| Formula | Space group | System | Theory | Result |
|---|---|---|---|---|
| As1 Au2 Sn1 | No. 166 | 119Sn Mössbauer spectrum | r2SCAN meta-GGA | chemical isomer shift of tin relative to SnO₂ or CaSnO₃ 2.42 mm/s; electric quadrupole splitting at the tin nucleus 0.02 mm/s; EFG tensor eigenvalue Vzz for Sn -0.27 ×10²¹ V/m²; EFG asymmetry parameter η at the Sn site 0.00 |
| La2Rh2Sn | C2/c | 119Sn Mössbauer spectrum | r2SCAN meta-GGA | chemical isomer shift of tin relative to SnO₂ or CaSnO₃ 1.72 mm/s; electric quadrupole splitting at the tin nucleus -0.24 mm/s; EFG tensor eigenvalue Vzz for Sn 2.91 ×10²¹ V/m²; EFG asymmetry parameter η at the Sn site 0.28 |
| Heusler ScNi₂Sn | No. 225 | 119Sn Mössbauer spectrum | r2SCAN meta-GGA | chemical isomer shift of tin relative to SnO₂ or CaSnO₃ 1.29 mm/s; electric quadrupole splitting at the tin nucleus 0.00 mm/s |
| Cl6 Sn1 Sr1 Tl2 | No. 146 | 119Sn Mössbauer spectrum | r²SCAN+rVV10 | chemical isomer shift of tin relative to SnO₂ or CaSnO₃ 4.27 mm/s; electric quadrupole splitting at the tin nucleus 0.03 mm/s; EFG tensor eigenvalue Vzz for Sn -0.33 ×10²¹ V/m²; EFG asymmetry parameter η at the Sn site 0.00 |
| BeSnAsP | Cc | 119Sn Mössbauer spectrum | r2SCAN meta-GGA | chemical isomer shift of tin relative to SnO₂ or CaSnO₃ 1.71 mm/s; electric quadrupole splitting at the tin nucleus -0.12 mm/s; EFG tensor eigenvalue Vzz for Sn 1.44 ×10²¹ V/m²; EFG asymmetry parameter η at the Sn site 0.16 |
| Mg4 Pt15 Sn1 | No. 123 | 119Sn Mössbauer spectrum | r2SCAN meta-GGA | chemical isomer shift of tin relative to SnO₂ or CaSnO₃ 1.51 mm/s; electric quadrupole splitting at the tin nucleus -0.19 mm/s; EFG tensor eigenvalue Vzz for Sn 2.31 ×10²¹ V/m²; EFG asymmetry parameter η at the Sn site 0.00 |
| CaZnSnO4 | Imma | 119Sn Mössbauer spectrum | r2SCAN meta-GGA | chemical isomer shift of tin relative to SnO₂ or CaSnO₃ 0.23 mm/s; electric quadrupole splitting at the tin nucleus 0.92 mm/s; EFG tensor eigenvalue Vzz for Sn -9.92 ×10²¹ V/m²; EFG asymmetry parameter η at the Sn site 0.85 |
| Ag1 In2 Sn1 | No. 123 | 119Sn Mössbauer spectrum | r2SCAN meta-GGA | chemical isomer shift of tin relative to SnO₂ or CaSnO₃ 2.92 mm/s; electric quadrupole splitting at the tin nucleus -0.39 mm/s; EFG tensor eigenvalue Vzz for Sn 4.75 ×10²¹ V/m²; EFG asymmetry parameter η at the Sn site 0.00 |
| As1 P1 Sn1 Sr2 | No. 11 | 119Sn Mössbauer spectrum | r²SCAN+rVV10 | chemical isomer shift of tin relative to SnO₂ or CaSnO₃ 2.11 mm/s; electric quadrupole splitting at the tin nucleus 1.14 mm/s; EFG tensor eigenvalue Vzz for Sn -13.7 ×10²¹ V/m²; EFG asymmetry parameter η at the Sn site 0.11 |
| Hf1 Pt6 Sn1 | No. 123 | 119Sn Mössbauer spectrum | r2SCAN meta-GGA | chemical isomer shift of tin relative to SnO₂ or CaSnO₃ 1.45 mm/s; electric quadrupole splitting at the tin nucleus -0.18 mm/s; EFG tensor eigenvalue Vzz for Sn 2.17 ×10²¹ V/m²; EFG asymmetry parameter η at the Sn site 0.00 |
| Al2 F2 O4 Sn1 | No. 62 | 119Sn Mössbauer spectrum | r2SCAN meta-GGA | chemical isomer shift of tin relative to SnO₂ or CaSnO₃ 0.39 mm/s; electric quadrupole splitting at the tin nucleus 0.52 mm/s; EFG tensor eigenvalue Vzz for Sn -6.21 ×10²¹ V/m²; EFG asymmetry parameter η at the Sn site 0.17 |
| Ba2 Rh2 Si1 Sn1 | No. 99 | 119Sn Mössbauer spectrum | r²SCAN+rVV10 | chemical isomer shift of tin relative to SnO₂ or CaSnO₃ 1.88 mm/s; electric quadrupole splitting at the tin nucleus 0.43 mm/s; EFG tensor eigenvalue Vzz for Sn -5.24 ×10²¹ V/m²; EFG asymmetry parameter η at the Sn site 0.00 |